r²SCAN gives cubic AgSnSrY (F-43m) a reflectance (λ = 450 nm) of 53 %, a reflectance (λ = 550 nm) of 48 %, a reflectance (λ = 633 nm) of 48 % and a reflectance (λ = 650 nm) of 47 %.
r²SCAN predicts that tetragonal AgCaCuSi2 (I-4m2) has a reflectance (λ = 450 nm) of 40 %, a reflectance (λ = 550 nm) of 35 %, a reflectance (λ = 633 nm) of 36 % and a reflectance (λ = 650 nm) of 37 %.